(11-20) rhombohedral ZnHgSeTe surface (space group No. 160), 6.4 Å thin film / HSE / ionization potential 5.77 eV